r2SCAN gives InGaAl4P6 (P3m1) (-2% biaxial strain in the (0001) plane) (remark: without LO-TO splitting) a top optical phonon of 490 cm⁻¹.

MACE-MPA-0+D3(BJ) (machine-learned potential) predicts that K2 Li2 Sn1 Te4 (Fmm2) (remark: without LO-TO splitting) has a top optical phonon of 353 cm⁻¹.

PBEsol gives white tin (Sn) (uniaxial [100] strain of -3.6%, laterally clamped) (remark: without LO-TO splitting) a top optical phonon of 150 cm⁻¹. Measurements on unstrained Sn (β-Sn, I41/amd) find a highest zone-centre phonon of 132.5 cm⁻¹ (Γ5 mode, neutron scattering).

MACE-MPA-0 (machine-learned potential) gives Pt2 Rh1 Sn1 (P4/mmm) (remark: without LO-TO splitting) a top optical phonon of 179 cm⁻¹.

PET-OMAD-S (machine-learned potential) predicts that Br4 Li1 Na1 Sr1 (Cm) (under an applied pressure of 2 GPa) (remark: without LO-TO splitting) has a top optical phonon of 266 cm⁻¹.

PET-OMat-S (machine-learned potential) gives RbSrSb (P4/nmm) (remark: without LO-TO splitting) a top optical phonon of 132 cm⁻¹.

PBEsol predicts that Al1 Ga6 Sb7 (I-4m2) (remark: without LO-TO splitting) has a top optical phonon of 330 cm⁻¹.

HSE06 gives F6 Sc1 Tl1 (R-3) (remark: without LO-TO splitting) a top optical phonon of 613 cm⁻¹.

r2SCAN gives MgP2 (I4122) (remark: without LO-TO splitting) a top optical phonon of 431 cm⁻¹.

r2SCAN gives Cd2 S1 Te3 Zn2 (Pmm2) (remark: without LO-TO splitting) a top optical phonon of 250 cm⁻¹.

PBEsol predicts that Cu2 Mg2 Y1 (I4/mmm) (keeping the Mg2YPd2 lattice) (remark: without LO-TO splitting) has a top optical phonon of 332 cm⁻¹.

r2SCAN predicts that Mo1 Ta1 (Fd-3m) (remark: without LO-TO splitting) has a top optical phonon of 229 cm⁻¹.